compound	case	theory	minimum Cu-W distance [Å]	Bader-analysis charge state of the copper solute (negative = electrons gained) [e]	Δδ_n (normal expansion, relative to clean GB) [Å]
Cu at the Σ3 STGB (boundary plane (111), tilt axis [1-10]) in bcc W	interstitial, 1.44 solute atoms/nm²	r2SCAN	2.31	-0.58	0.17